First-principles data

- N on O's site in amorphous InGaZnO4 (cooled at 270 K/ps), at an O site originally bonded to Ga at 1.84 Å, Zn at 1.98 Å, Zn at 2.15 Å, In at 2.20 Å: r2SCAN meta-GGA (remark: a learned potential made the glass; not checked against measurements, and a related check on crystals missed; a single hole may be bound too weakly; one site in one model) effective U of the defect 0.58 eV
- near-interface carbon interstitial in SiO<sub>2</sub>/4H-SiC(1-100), 0.1 Å into the amorphous SiO2 from interface 1, bonded to 1 C + 1 O + 1 Si at charge +2, bonded to 1 C + 3 Si at charge -2: TASK (remark: one site in one model; includes a wider rearrangement of the stack; the same calculation in HSE06 missed its lab check) effective correlation energy U for defect charge q = +1 0.61 eV, effective correlation energy U for defect charge q = 0 1.83 eV, effective correlation energy U for defect charge q = -1 0.52 eV
- O_i defect in amorphous In-Ga-Zn oxide, cation ratio In:Ga:Zn = 2:1:1, at a site where it rests at charge 0 as a peroxide ion, with O bonded to Zn at 2.06 Å, In at 2.18 Å, In at 2.40 Å, and O bonded to In at 2.16 Å, In at 2.19 Å, Zn at 2.28 Å: r2SCAN meta-GGA (remark: a learned potential made the glass; not checked against measurements, and a related check on crystals missed; a single hole may be bound too weakly; one site in one model) effective U of the defect -0.19 eV